Computed values

Within r2SCAN+U, FeTiP$_2$O$_8$ in P2$_1$/m, No. 11 is found to have a bulk elastic modulus of 56 GPa.
Within r2SCAN meta-GGA, Zn$_5$Pt$_2$Sr$_5$ in C2/m, No. 12 is found to have a Pt 5d orbital occupancy per atom of 9.5, an occupied Pt 5d band center relative to the Fermi level of -3.09 eV, a Zn 3d orbital occupancy per atom of 10 and an occupied Zn 3d band center relative to the Fermi level of -7.39 eV.
Within r2SCAN meta-GGA, SrCuMnS3 in P21/m is found to have a mean Bader atomic volume of strontium of 18.1 Å3, a mean Bader atomic volume of copper of 11.8 Å3, a mean Bader atomic volume of manganese of 10.8 Å3 and a mean Bader atomic volume of sulfur of 24.9 Å3.
Within r2SCAN meta-GGA, RhMnLaP$_2$ in I$\bar{4}$m2, No. 119 is found to have a La 5d projected DOS at the Fermi level (states/eV per La atom) of 0.46, a La 4f projected DOS at the Fermi level (states/eV per La atom) of 0.12, a Mn 3d projected DOS at the Fermi level (states/eV per Mn atom) of 0.55, a Rh 4d projected DOS at the Fermi level (states/eV per Rh atom) of 0.74 and a P 3p projected DOS at the Fermi level (states/eV per P atom) of 0.35.
Within r2SCAN meta-GGA, Mg2Pd5InSi2 in P4/mbm is found to have a CIELAB lightness L* of 78, a colour parameter a* of -4, a color parameter b* of 4 and a chroma (C*$_{ab}$) of 6.
Within r2SCAN meta-GGA, InZrY$_2$O in P4/mmm, No. 123 (remark: metallic, and in good metals electrons carry most of the heat) is found to have a PBEsol Wiedemann-Franz electronic thermal conductivity κ$_{el}$ at 300 K of 15 W m-1 K-1, a B/G of 1.96, a v$_l$ of 4.98 km s⁻¹, a speed of sound (transverse waves) of 2.74 km s⁻¹, an average elastic wave velocity v$_m$ of 3.06 km s⁻¹, a T$_{Debye}$ of 332 K and a minimum phonon thermal conductivity of 0.77 W m-1 K-1.
ordered Hf$_{1.5}$Zr$_{0.5}$Si in Fmm2, No. 42 was studied in r2SCAN meta-GGA, where its Hf 5d projected DOS at the Fermi level (states/eV per Hf atom) equals 0.50, its Zr 4d projected DOS at the Fermi level (states/eV per Zr atom) equals 0.49 and its Si 3p projected DOS at the Fermi level (states/eV per Si atom) equals 0.087.
YCm$_5$N$_6$ in C2/m, No. 12 was studied in r2SCAN meta-GGA, where its shortest Y–N distance equals 2.48 angstrom and its closest curium–nitrogen separation equals 2.50 angstrom.
Within r2SCAN+rVV10, PuI$_4$O$_{12}$ in P4$_2$/n, No. 86 is found to have a zz component of the I electric-field-gradient tensor in its principal axis system of -54.5 ×10²¹ V/m², a η$_Q$(I) of 0.27, an I quadrupolar coupling magnitude of 907 MHz and a highest pure quadrupole resonance frequency of iodine of 268 MHz.
Within r2SCAN meta-GGA, Ga$_2$Hf$_4$CN in P$\bar{3}$m1, No. 164 is found to have an elastic stiffness C11 of 298 GPa, an elastic stiffness C12 of 70.0 GPa, an elastic stiffness C13 of 107 GPa, an elastic stiffness C33 of 265 GPa, an elastic stiffness C44 of 118 GPa and an elastic stiffness C14 of 1.1 GPa.
Bi$_6$Sn$_2$Ca$_5$ in Pbam, No. 55 was studied in r2SCAN+rVV10, where its g(E$_F$) equals 0.021 per eV per atom.
HfSc$_2$Ag$_2$S$_6$ in P$\bar{3}$1m, No. 162 was studied in r2SCAN meta-GGA, where its hull distance equals 20 meV atom⁻¹, its cohesion energy equals 4.98 eV/atom, its crystallographic density D$_x$ equals 4.98 g/cm³ and its energy of formation including the spin-orbit interaction equals -1.529 eV/atom.
Within r2SCAN+U shifted to the HSE06 gap, YbCrTeO6 in P-31c is found to have a refractive index at 589 nm (E ⊥ c) of 1.99 and a refractive index at 589 nm for light polarized along c of 1.97.
La6OsPt2Cl3 in C2/m was studied in r2SCAN+rVV10, where its mean Bader atomic volume of lanthanum equals 24.3 Å3, its mean Bader atomic volume of osmium equals 32.7 Å3, its mean Bader atomic volume of platinum equals 34.5 Å3 and its mean Bader atomic volume of chlorine equals 31.0 Å3.
Within r2SCAN meta-GGA, Hf$_2$RhN$_2$ in I4/mmm, No. 139 is found to have an E$_f$ of -1.64 eV/atom.
PtIr$_4$La$_2$Ge$_3$ in P$\bar{4}$m2, No. 115 was studied in r2SCAN meta-GGA, where its shortest Ir–Ge distance equals 2.44 angstrom, its shortest Ir–Pt distance equals 2.58 angstrom and its shortest La–Ir distance equals 3.21 angstrom.
Within r2SCAN+rVV10, Sn$_2$As$_2$Te$_5$ in P$\bar{3}$m1, No. 164 is found to have an electron density-of-states effective mass of 0.62 m0, an electron effective density of states (Nc) at 300 K of 1.2e+19 cm^-3, a CB1–CB2 separation of 0.12 eV, a hole effective mass m$_h$* of 0.11 m0, an effective hole mass for density of states calculations of 0.52 m0 and a hole effective density of states (Nv) at 300 K of 9.4e+18 cm^-3.
Mn5SiC in Cmcm was studied in r2SCAN meta-GGA (remark: metallic, and in good metals electrons carry most of the heat), where its B/G equals 1.37, its v$_l$ equals 6.27 km s⁻¹, its speed of sound (transverse waves) equals 3.82 km s⁻¹, its average elastic wave velocity v$_m$ equals 4.22 km s⁻¹, its T$_{Debye}$ equals 561 K and its minimum phonon thermal conductivity equals 1.5 W m-1 K-1.
Within r2SCAN+rVV10, C$_{14}$H$_{16}$B$_2$F$_4$N$_4$ in P2$_1$/c, No. 14 is found to have an electron mass 3° off the c-axis of 0.98 m0, an electron effective mass along b of 12 m0 and an electron effective mass at 3° from the normal to the bc plane of 15 m0.
Within r2SCAN meta-GGA, Al$_2$AgPd in P4/mmm, No. 123 is found to have a zz component of the Pd electric-field-gradient tensor in its principal axis system of -0.54 ×10²¹ V/m², a η$_Q$(Pd) of 0.00, a Pd quadrupolar coupling magnitude of 8.60 MHz, a highest pure quadrupole resonance frequency of palladium of 2.58 MHz, a zz component of the Ag electric-field-gradient tensor in its principal axis system of 0.99 ×10²¹ V/m² and a η$_Q$(Ag) of 0.00.
Within r2SCAN+rVV10, ScCuBaTe$_2$Se in Cmcm, No. 63 is found to have a hull distance of 4 meV atom⁻¹, a cohesion energy of 4.54 eV/atom, a crystallographic density D$_x$ of 5.95 g/cm³ and an energy of formation including the spin-orbit interaction of -1.485 eV/atom.
PtP$_2$S$_6$ in R3, No. 146 was studied in r2SCAN+rVV10, where its shortest P–S distance equals 2.03 angstrom and its shortest Pt–S distance equals 2.42 angstrom.
Rh$_7$Y$_3$As$_4$ in C2/m, No. 12 was studied in r2SCAN meta-GGA, where its real permittivity ε′ at 633 nm equals 2.4 and its absorptive part ε$_2$ of the complex permittivity for 633 nm light equals 23.
Within r2SCAN meta-GGA, ordered RuSe$_{0.5}$S$_{1.5}$ in P2$_1$, No. 4 is found to have a nearest-neighbour spacing d(S–S) of 2.24 angstrom, a shortest Se–S distance of 2.30 angstrom and a shortest Ru–S distance of 2.34 angstrom.